According to rev-vdW-DF2, PdW3Ge2Si3 (Fmm2, No. 42) (remark: doubtful: it includes the strain energy of another functional's geometry) has an E_form of 0.03 eV per atom. At the DFT-PBE level, Sc2O3 (scandia) (R-3, No. 148) (remark: doubtful: it includes the strain energy of another functional's geometry) shows an E_form of -3.47 eV per atom. When Sc2O3 (Ia-3) is measured, the formation enthalpy is -1908.7 kJ/mol (298 K).